Computed values

When the (001) surface of SrMg4Ag2 (P42/mnm) (9.1 Å film) is calculated with r²SCAN, the work function Φ is 3.37 eV.
When the Bi_{Se} defect (site 1 of 2) in a sheet of S2Se4Zr3 (1 in every 12 substituted) is calculated with TASK (remark: doubtful), the work function Φ is 5.40 eV.
We ran GGA-PBEsol on the (101) surface of Ti2TaSi2 (P4/mbm) (9.0 Å film) and found that its work function Φ is 3.93 eV.
We ran HSE on the (100) surface of Ba2TaS2Se2 (I4/mmm) (11.9 Å film) and found that its work function Φ is 3.27 eV.
We ran r2SCAN+SOC on the (100) face of Ir3Cu4Al3 intermetallic (P2/m) (11.3 Å thick) and found that its work function Φ is 4.60 eV.
We ran DFT-LDA on the (100) surface of TiPt7 (I4/mmm) (5.8 Å film) and found that its work function Φ is 5.59 eV.
We ran r²SCAN on the (100) face of CaNi2Cu4 intermetallic (I4/mmm) (9.3 Å thick) and found that its work function Φ is 4.17 eV.
When the (100) face of barium iridium oxide (Ba2IrO4) (I4/mmm) (8.0 Å thick) is calculated with SCAN+rVV10, the work function Φ is 3.19 eV.
We ran r2SCAN+SOC on the (010) face of magnesium platinum silicide (MgPt2Si2) (C2/m) (6.8 Å thick) and found that its work function Φ is 4.67 eV.
We ran HISS on the (100) face of TaZn8 intermetallic (I4/mmm) (8.2 Å thick) and found that its work function Φ is 4.19 eV.
When the (110) face of anti-rutile NTi2 (13.9 Å thick) is calculated with BEEF-vdW, the work function Φ is 3.71 eV.
When the (110) face of HfZrBi intermetallic (I4mm) (10.6 Å thick) is calculated with r²SCAN, the work function Φ is 3.78 eV.
We ran HSEsol on the (100) face of lanthanum copper aluminum silicide (LaCuAlSi2) (I-4m2) (8.1 Å thick) and found that its work function Φ is 3.82 eV.
We ran r²SCAN on the (001) face of Sr8Ca intermetallic (I4/mmm) (11.8 Å thick) and found that its work function Φ is 2.60 eV.
We ran GGA-PBEsol on the (100) face of CaCo2NSi2 (I4/mmm) (3.7 Å thick) and found that its work function Φ is 4.15 eV.
When a (100) surface slab of Ti2MoAl3 intermetallic (thickness ≈ 8 Å, indices referred to the ordered cell, Ge substituted for the outermost Al) is calculated with HSE, the work function Φ is 3.60 eV.
When the (001) face of OsGa2 intermetallic (Fddd) (8.7 Å thick) is calculated with GGA-PBEsol, the work function Φ is 4.65 eV.
When the (10-10) face of titanium rhodium arsenide (TiRhAs) (P-62m) (22.3 Å thick) is calculated with HSE, the work function Φ is 3.87 eV.
We ran r²SCAN on the (100) face of MgTi2Ga2 intermetallic (P4/mbm) (3.5 Å thick) and found that its work function Φ is 4.09 eV.
We ran MS2 on a two-dimensional structure of hafnium telluride (HfTe2) (R-3m) (2-layer stack) (remark: doubtful) and found that its work function Φ is 4.89 eV.
When a (10-10) surface slab of La3RhNi2Sn3 intermetallic (thickness ≈ 13 Å, indices referred to the ordered cell, Y substituted for the outermost La) is calculated with HSE, the work function Φ is 3.19 eV.
We ran GGA-PBEsol on the (101) face of V3Ni2 intermetallic (I4/mmm) (9.9 Å thick) and found that its work function Φ is 4.41 eV.
When the (100) face of LaRhGa intermetallic (P4/nmm) (6.4 Å thick) is calculated with r2SCAN+D3(BJ)+SOC, the work function Φ is 3.11 eV.
We ran r²SCAN on the (100) face of La8AgGa2 intermetallic (C2/m) (18.1 Å thick) and found that its work function Φ is 2.86 eV.